At the hybrid DFT (HSE06) level, Ge_Mg in cubic magnesium oxide (Fm-3m, no. 225) (charge +2) shows a Ge–O distance to the 6 nearest O neighbors of 1.94 Å and a radial force constant kr between Ge and each of its 6 nearest O neighbours of 4.6 eV/Å². At the DFT-PBEsol level, Ge_Ga in rhombohedral indium gallium zinc oxide (R3m, no. 160) (ordered model, charge +1) shows a Ge–O distance to the 3 nearest O neighbors of 1.85 Å, a radial force constant kr between Ge and each of its 3 nearest O neighbours of 11.4 eV/Å², a Ge–O distance (4th nearest O atom) of 1.90 Å, a k_stretch(Ge–O) for the 4th nearest O of 7.6 eV/Å², a Ge–O distance (5th nearest O atom) of 1.92 Å and a k_stretch(Ge–O) for the 5th nearest O of 7.3 eV/Å². According to hybrid DFT (HSE06), Ge_In in bixbyite indium oxide (Ia-3, no. 206) (S6-symmetric In site, charge +1) has a Ge–O distance to the 6 nearest O neighbors of 1.96 Å and a radial force constant kr between Ge and each of its 6 nearest O neighbours of 3.3 eV/Å². According to hybrid DFT (HSE06), Ge on Sn's site in rutile SnO2 (P42/mnm) (neutral) has a Ge–O distance to the 4 nearest O neighbors of 1.94 Å, a radial force constant kr between Ge and each of its 4 nearest O neighbours of 4.1 eV/Å², an interatomic distance r between Ge and its 5th–6th closest O atoms of 1.95 Å and a radial spring constant between germanium and the 5th to 6th closest oxygen atoms of 2.9 eV/Å².